| Formula | Symmetry | Case | Method | Remark | Result |
|---|---|---|---|---|---|
| clean Ir(111) surface | - | surface Ir atom (bonded to 9 Ir, and to W of the adsorbate; 0.1 Å above the adsorbate-free surface's top heavy atom) beside reacted WOCl4 (split into Cl3OW (on Ir) and Cl (on Ir)), coverage 0.98 per nm² | r²SCAN+rVV10 | other products may be lower | shortest bond length Ir-Ir 2.62 Å; longest bond length Ir-Ir 2.86 Å; bond length Ir-W (to the adsorbate) 2.40 Å |
| clean (100) surface of silicon with p(2×2) ordering of buckled dimers | - | surface Si atom (bonded to 3 Si, and to Ta of the adsorbate; 0.3 Å below the adsorbate-free surface's top heavy atom) beside reacted TaCl5 (split into Cl4Ta (on Si) and Cl (on Si)), coverage 0.85 per nm² | r²SCAN on r²SCAN+rVV10 geometries | other products may be lower | Bader charge of Si (ground state) -0.12 e; Bader charge of Si (with the core hole, counting its charge) -1.24 e |
| aqueous-phase ligand substitution [Sr(H2O)9]²⁺ + C2H4NO2⁻ → [Sr(C2H4NO2)(H2O)7]⁺ + 2 H2O | - | ligand, in any protonation state: glycinate | PBE0-D3(BJ)/SMD//B3LYP-D4 with 12 explicit outer waters | the same calculation in ωB97M-V/SMD missed its lab check; the method's mean absolute error on like measurements is 2.2 log units | log10 of the binding constant at 25 °C -1.8 |
| Sb in place of one Ni atom 0.3 Å below the Ni/Si-terminated NiSi(111) surface | - | axes b < a < c, Sb relaxes off the site | BEEF-vdW on rescaled rev-vdW-DF2 geometries | the same calculation in rev-vdW-DF2 missed its lab check on pure metals | substitution energy (Sb taken from gaseous SbH3 minus 3/2 H2, Ni returned to ferromagnetic solid Ni) -0.89 eV |
| free-standing (011) slab of polar orthorhombic (Pca21) HfO2 with 8 cation layers | - | polar axis c, with 3 NH3 taken up on each face per 37 Å² cell | one-shot HSE06 on r²SCAN+rVV10 orbitals and geometries | not checked against measurements; some molecules are loosely bound and turn easily; sensitive to the arrangement of H; the k-mesh can miss a band edge | ionisation energy (polarization's positive face) 4.04 eV; ionisation energy (polarization's negative face) 5.22 eV; electron affinity (polarization's positive face) 0.78 eV; electron affinity (polarization's negative face) 1.96 eV; calculated band gap (counting any surface states) 3.25 eV |
| amorphous In-Ga-Zn oxide (In:Ga:Zn = 2:1:1) | - | In atom (bonded to 5 O and 1 H; to 6 O without the defect; 2.26 Å from the defect) at an O vacancy holding two H (charge +2; as one H on metal and a hydroxyl; the missing O was bonded to 4 In; nearest metals In at 2.0 Å, In at 2.3 Å, In at 2.4 Å, In at 2.7 Å and In at 3.6 Å) | r²SCAN | such values missed their lab check, which had only other elements; a learned potential made the glass | quadrupole coupling C_Q of ¹¹⁵In 301 MHz; field-gradient asymmetry η 0.59 |
| gaseous MoMeCl2 | - | name: dichloro(methyl)molybdenum | ωB97X-D3(BJ) | - | Hirshfeld charge on the Mo atom 0.57 e; Hirshfeld charge on the methyl ligand -0.12 e; Hirshfeld charge on each Cl atom -0.23 e; Hirshfeld spin population on the Mo atom 2.73; Hirshfeld spin population on the methyl ligand 0.06; Hirshfeld spin population on each Cl atom 0.11 |
| step in which adsorbed CH2C(O)CHC(CH)O and adsorbed O react to give adsorbed CH2C(O)CHC(C)O and adsorbed OH on Mo(111) | - | - | rev-vdW-DF2 | not checked against measurements | reaction energy (each species adsorbed separately) -0.17 eV |
| alpha-quartz SiO2 | P3221 | As on Si's site next to B on Si's site, in its lowest form at each charge | DD-r²SCAN | the supercell may bias an open shell's anisotropy; not checked against measurements | lowest principal value of the elastic dipole (positive if it expands the crystal) (charge +1, Fermi level at the valence band top) -5.8 eV; middle principal value of the elastic dipole (positive if it expands the crystal) (charge +1, Fermi level at the valence band top) -4.9 eV; highest principal value of the elastic dipole (positive if it expands the crystal) (charge +1, Fermi level at the valence band top) -3.6 eV |
| Ru(CH2C(CH)CH2)(CO)3 surface species on the (0001) facet of Ru | - | - | RPBE//rev-vdW-DF2 | the same calculation in rev-vdW-DF2 missed its lab check; a ligand is bound by another atom than usual | formation energy (against Ru(s), CH4(g), H2O(g) and H2(g)) 9.63 eV |
| reaction SiH(OSiH3)(SiH3)-SiH3 + HF2⁻ (Si-Si cleavage, aqueous, Si native oxide cluster model) | - | 3 further explicit waters, etchant at 1 mol/L, associative path | PBE0-D3(BJ)/SMD//B3LYP-D4 | this method missed its lab check | Gibbs energy of the reactant complex relative to the separated reactants (25 °C) 35.5 kJ/mol; Gibbs energy of the first intermediate relative to the separated reactants (adduct, 25 °C) 41.9 kJ/mol; Gibbs energy of the second transition state relative to the separated reactants (Si-Si breaks, 25 °C) 77.5 kJ/mol; Gibbs energy of the second intermediate relative to the separated reactants (with the bond broken and a new group on the center, 25 °C) 76.6 kJ/mol; Gibbs energy of the third transition state relative to the separated reactants (2 H transfers, 25 °C) 80.2 kJ/mol; Gibbs energy of the product complex relative to the separated reactants (25 °C) -66.3 kJ/mol |
| adsorbed cyclo-CH2CH2CH2CH2CH2CH2 on the (111) surface of nickel | - | - | rev-vdW-DF2 | - | C-C bond length within the adsorbate 1.53 Å |